Simulation summary

SevenNet-l3i5 (machine-learned potential) run on gamma-TiH [P42/mmc] finished: formation energy = -0.37 eV/atom
PET-OMat-S (machine-learned potential) run on Li₂VCo₃O₈ [R3m] finished: volume = 9.5 Å³/atom
PBE run on GeTiO₄ [Cmmm] finished: lowest optical phonon at the zone centre (negative if imaginary) = 66.70 cm⁻¹
PBEsol run on rutile TiO2 [P42/mnm] finished: hole mass (harmonic mean over directions) = 2.835 m_e; vs experiment: TiO2 (anatase, I41/amd): hole mass 0.8 m_e (298 K)
PBE run on LiMn₂S₄ [Fd3̄m] finished: largest spin moment on one atom = 2.447 μB
PBE run on hexagonal LaCl₃, (0001) in-plane biaxial strain of -2.4% finished: volume = 26.7 Å³/atom
LDA run on Mn₃Co₃Ga₂ [P4̄m2] finished: density of states within about 0.2 eV of the Fermi level = 1.354 states/eV per atom, spin polarisation near the Fermi level = -24.32 %, largest spin moment on one atom = 2.335 μB
PBE run on VSnSe₄, ultrathin sheet, uniaxial ε = +2% along the shortest lattice translation finished: work function = 5.43 eV